DFT results

compound & symmetry & functional & remark & result \\
\hline
NbRhPtPd & I$\bar{4}$m2, #119 & DFT-PBEsol & - & product of resistivity and electron mean free path, averaged over directions 11.69 10⁻¹⁶ Ω m²; ρλ perpendicular to the c-axis 13.04 10⁻¹⁶ Ω m²; ρ$_{0λ}$ along c 9.676 10⁻¹⁶ Ω m²; Poisson's ratio ν$_H$ in the Hill approximation 0.308; aggregate compressional wave velocity V$_P$ 5.481 km s⁻¹; polycrystalline transverse sound velocity 2.887 km s⁻¹ \\
AuPdCuSn & I$\bar{4}$m2, #119 & DFT-PBEsol & - & product of resistivity and electron mean free path, averaged over directions 8.610 10⁻¹⁶ Ω m²; ρλ perpendicular to the c-axis 8.940 10⁻¹⁶ Ω m²; ρ$_{0λ}$ along c 8.017 10⁻¹⁶ Ω m²; Poisson's ratio ν$_H$ in the Hill approximation 0.420; aggregate compressional wave velocity V$_P$ 3.797 km s⁻¹; polycrystalline transverse sound velocity 1.413 km s⁻¹ \\
NiCuZnAl & P4mm & DFT-PBEsol & - & product of resistivity and electron mean free path, averaged over directions 7.832 10⁻¹⁶ Ω m²; ρλ perpendicular to the c-axis 7.701 10⁻¹⁶ Ω m²; ρ$_{0λ}$ along c 8.108 10⁻¹⁶ Ω m²; Poisson's ratio ν$_H$ in the Hill approximation 0.342 \\
HfTiPdCu & P4mm, #99 & DFT-PBEsol & - & product of resistivity and electron mean free path, averaged over directions 12.98 10⁻¹⁶ Ω m²; ρλ perpendicular to the c-axis 12.30 10⁻¹⁶ Ω m²; ρ$_{0λ}$ along c 14.61 10⁻¹⁶ Ω m²; Poisson's ratio ν$_H$ in the Hill approximation 0.310; aggregate compressional wave velocity V$_P$ 4.795 km s⁻¹; polycrystalline transverse sound velocity 2.517 km s⁻¹ \\
RuNiIr & I4mm, #107 & DFT-PBEsol & - & product of resistivity and electron mean free path, averaged over directions 4.731 10⁻¹⁶ Ω m²; ρλ perpendicular to the c-axis 4.142 10⁻¹⁶ Ω m²; ρ$_{0λ}$ along c 6.611 10⁻¹⁶ Ω m²; Poisson's ratio ν$_H$ in the Hill approximation 0.270; aggregate compressional wave velocity V$_P$ 5.865 km s⁻¹; polycrystalline transverse sound velocity 3.295 km s⁻¹ \\
NbPtZn & P$\bar{6}$m2, #187 & DFT-PBEsol & - & product of resistivity and electron mean free path, averaged over directions 11.40 10⁻¹⁶ Ω m²; ρλ perpendicular to the c-axis 17.61 10⁻¹⁶ Ω m²; ρ$_{0λ}$ along c 6.688 10⁻¹⁶ Ω m²; Poisson's ratio ν$_H$ in the Hill approximation 0.301; aggregate compressional wave velocity V$_P$ 5.160 km s⁻¹; polycrystalline transverse sound velocity 2.753 km s⁻¹ \\
BaGa2Sb & P4mm & DFT-PBEsol & - & product of resistivity and electron mean free path, averaged over directions 32.06 10⁻¹⁶ Ω m²; ρλ perpendicular to the c-axis 22.83 10⁻¹⁶ Ω m²; ρ$_{0λ}$ along c 167.5 10⁻¹⁶ Ω m²; Poisson's ratio ν$_H$ in the Hill approximation 0.262; aggregate compressional wave velocity V$_P$ 3.322 km s⁻¹; polycrystalline transverse sound velocity 1.887 km s⁻¹ \\
V$_2$AuCu & P4/mmm, #123 & DFT-PBEsol & - & product of resistivity and electron mean free path, averaged over directions 7.022 10⁻¹⁶ Ω m²; ρλ perpendicular to the c-axis 5.490 10⁻¹⁶ Ω m²; ρ$_{0λ}$ along c 15.88 10⁻¹⁶ Ω m²; Poisson's ratio ν$_H$ in the Hill approximation 0.317; aggregate compressional wave velocity V$_P$ 5.274 km s⁻¹; polycrystalline transverse sound velocity 2.728 km s⁻¹ \\
MgPt$_2$In & P4/mmm, #123 & DFT-PBEsol & - & product of resistivity and electron mean free path, averaged over directions 11.95 10⁻¹⁶ Ω m²; ρλ perpendicular to the c-axis 17.28 10⁻¹⁶ Ω m²; ρ$_{0λ}$ along c 7.386 10⁻¹⁶ Ω m²; Poisson's ratio ν$_H$ in the Hill approximation 0.326; aggregate compressional wave velocity V$_P$ 4.218 km s⁻¹; polycrystalline transverse sound velocity 2.145 km s⁻¹ \\
HfPdGe & P-6m2 & DFT-PBEsol & - & product of resistivity and electron mean free path, averaged over directions 14.89 10⁻¹⁶ Ω m²; ρλ perpendicular to the c-axis 24.07 10⁻¹⁶ Ω m²; ρ$_{0λ}$ along c 8.452 10⁻¹⁶ Ω m²; Poisson's ratio ν$_H$ in the Hill approximation 0.310; aggregate compressional wave velocity V$_P$ 4.678 km s⁻¹; polycrystalline transverse sound velocity 2.454 km s⁻¹ \\
La$_2$AsTe & R3m, #160 & DFT-PBEsol & - & product of resistivity and electron mean free path, averaged over directions 24.20 10⁻¹⁶ Ω m²; ρλ perpendicular to the c-axis 18.40 10⁻¹⁶ Ω m²; ρ$_{0λ}$ along c 65.62 10⁻¹⁶ Ω m²; Poisson's ratio ν$_H$ in the Hill approximation 0.283; aggregate compressional wave velocity V$_P$ 4.069 km s⁻¹; polycrystalline transverse sound velocity 2.238 km s⁻¹ \\
MgAuZn$_2$ & P4/mmm, #123 & DFT-PBEsol & - & product of resistivity and electron mean free path, averaged over directions 8.066 10⁻¹⁶ Ω m²; ρλ perpendicular to the c-axis 7.928 10⁻¹⁶ Ω m²; ρ$_{0λ}$ along c 8.355 10⁻¹⁶ Ω m²; Poisson's ratio ν$_H$ in the Hill approximation 0.368; aggregate compressional wave velocity V$_P$ 3.718 km s⁻¹; polycrystalline transverse sound velocity 1.698 km s⁻¹ \\
CaNiSi$_2$ & R$\bar{3}$m, #166 & DFT-PBEsol & - & product of resistivity and electron mean free path, averaged over directions 15.24 10⁻¹⁶ Ω m²; ρλ perpendicular to the c-axis 13.40 10⁻¹⁶ Ω m²; ρ$_{0λ}$ along c 21.03 10⁻¹⁶ Ω m²; Poisson's ratio ν$_H$ in the Hill approximation 0.258; aggregate compressional wave velocity V$_P$ 6.529 km s⁻¹; polycrystalline transverse sound velocity 3.731 km s⁻¹ \\
Ti$_2$InN & R$\bar{3}$m, #166 & DFT-r2SCAN & doubtful: two programs disagree under PBEsol & product of resistivity and electron mean free path, averaged over directions 16.81 10⁻¹⁶ Ω m²; ρλ perpendicular to the c-axis 18.76 10⁻¹⁶ Ω m² \\
BaMgCu2 & R-3m & DFT-PBEsol & - & product of resistivity and electron mean free path, averaged over directions 13.93 10⁻¹⁶ Ω m²; ρλ perpendicular to the c-axis 11.86 10⁻¹⁶ Ω m²; ρ$_{0λ}$ along c 21.37 10⁻¹⁶ Ω m²; Poisson's ratio ν$_H$ in the Hill approximation 0.324; aggregate compressional wave velocity V$_P$ 3.506 km s⁻¹; polycrystalline transverse sound velocity 1.791 km s⁻¹ \\
V3Zn & P4/mmm & DFT-PBEsol & - & product of resistivity and electron mean free path, averaged over directions 8.270 10⁻¹⁶ Ω m²; ρλ perpendicular to the c-axis 7.224 10⁻¹⁶ Ω m²; ρ$_{0λ}$ along c 11.64 10⁻¹⁶ Ω m²; Poisson's ratio ν$_H$ in the Hill approximation 0.352; aggregate compressional wave velocity V$_P$ 5.992 km s⁻¹; polycrystalline transverse sound velocity 2.867 km s⁻¹ \\